Computed values

Compound & Symmetry & Functional & Formation energy referenced to the Cm phases of Cd3HgZn2Te6 and Cd3HgZn2Se6 [meV atom⁻¹] \\
\hline
Zn2HgCd3Te3Se3 & Cm, no. 8 & DFT (LDA) & 11.54 \\
Zn2HgCd3Te5Se & Cm, no. 8 & optPBE-vdW & 6.533 \\